First-principles data

Va<sub>Mo</sub><sup>0</sup> in MoPd<sub>6</sub>Zn (space group P4/mmm, #123) (32-atom supercell) was studied in HSE12, where its DOS near E<sub>F</sub> (about ±0.4 eV) equals 0.458 states/eV per atom.

Within DFT (PBEsol), W<sub>3</sub>Rh<sub>5</sub> (space group Amm2, #38) is found to have a DOS near E<sub>F</sub> (about ±0.4 eV) of 0.746 states/eV per atom.

BaSrIrGa (space group Cm) was studied in DFT (PBEsol), where its DOS near E<sub>F</sub> (about ±0.4 eV) equals 0.836 states/eV per atom, its Hill-averaged shear modulus G<sub>H</sub> equals 6.28 GPa, its E<sub>VRH</sub> equals 17.29 GPa, its ν<sub>H</sub> equals 0.378, its polycrystalline longitudinal elastic wave velocity v<sub>l</sub> equals 2.301 km s⁻¹ and its transverse elastic wave velocity in the polycrystal equals 1.021 km s⁻¹.

Within HSE06 hybrid DFT, Cu<sub>Ga</sub> in GaAl<sub>5</sub> (space group P-6m2, #187) (1 of 4 replaced) (remark: doubtful) is found to have a DOS near E<sub>F</sub> (about ±0.4 eV) of 0.310 states/eV per atom.

Mg substituting for Zn in ScCo2ZnGe2 (space group P-3m1) (1 in 6) was studied in DFT-LDA, where its DOS near E<sub>F</sub> (about ±0.4 eV) equals 0.666 states/eV per atom.

Ca<sub>Sr</sub> in SrPt<sub>2</sub>Si (space group P3<sub>2</sub>12, #153) (1 of 9 replaced) was studied in mBEEF, where its DOS near E<sub>F</sub> (about ±0.4 eV) equals 0.361 states/eV per atom.

Within vdW-DF-cx, B<sub>i</sub><sup>0</sup> in CoAl<sub>3</sub> (space group Cmcm, #63) (24-atom supercell) is found to have a DOS near E<sub>F</sub> (about ±0.4 eV) of 0.347 states/eV per atom.

Within rev-vdW-DF2, Al<sub>Zn</sub> (6-fold site) in Ta<sub>6</sub>Zn<sub>7</sub> (space group R-3m, #166) (14.3% Al substitution) is found to have a DOS near E<sub>F</sub> (about ±0.4 eV) of 0.476 states/eV per atom.

Within DFT (PBEsol), N<sub>i</sub><sup>0</sup> in SrMg<sub>3</sub>Ag<sub>2</sub> (space group P6/mmm, #191) (36-atom supercell) is found to have a DOS near E<sub>F</sub> (about ±0.4 eV) of 0.471 states/eV per atom.

Within optPBE-vdW, Pd5InGe (space group P4/mmm) is found to have a DOS near E<sub>F</sub> (about ±0.4 eV) of 0.396 states/eV per atom.

Within r2SCAN meta-GGA, TaFe<sub>4</sub>Au (space group F-43m, #216) is found to have a DOS near E<sub>F</sub> (about ±0.4 eV) of 0.711 states/eV per atom, a spin polarization near the Fermi level of -37.06 % and a maximum local spin moment of 2.558 μB.

TaVPt14 (space group P4/mmm) was studied in r2SCAN+D3(BJ), where its DOS near E<sub>F</sub> (about ±0.4 eV) equals 0.914 states/eV per atom.